DFT results

r²SCAN run on Ir-site S at the [11̄0] symmetric tilt Σ3 (112) grain boundary in CsCl-type IrAl, Ir substitutional site, 0.8 Å off the boundary plane, 1 solute/0.88 nm² (remark: not checked against measurements) finished: energy of the segregated solute minus that of the solute on a substitutional site in bulk IrAl = -1.17 eV